Calculations on the (11-1) surface of FeO (I4/mmm) with r²SCAN+U+rVV10 yield an ionization potential of 3.92 eV.
With r²SCAN+U, we obtain for La2NiIrO6 (P21/c) a calculated least direct gap of 0.19 eV.
Calculations on Hg3BeS4 (I-42m) with r2SCAN meta-GGA yield a density of 6.85 g/cm³, an energy above competing phases of 51 meV/atom and a cohesive energy of 2.55 eV/atom.
Calculations on Sm3TaN4 (C2/c) with r2SCAN meta-GGA yield a formation energy of -1.60 eV/atom.
Calculations on BaIr2P2 (P3221) with HSE06 hybrid DFT yield a calculated least direct gap of 0.49 eV and a calculated band gap with spin-orbit coupling of 0.34 eV.
With r2SCAN meta-GGA, we obtain for Tl2WO4 (thallium tungstate) (Pnma) a magnetic moment of 0.00 μB/atom.
Calculations on ThP2O7 (thorium pyrophosphate) (Cmcm) with r2SCAN meta-GGA yield a formation energy of -2.97 eV/atom.
With r²SCAN+rVV10, we obtain for KSrCaYTe4 (Imma) a volume of 34.8 Å³/atom.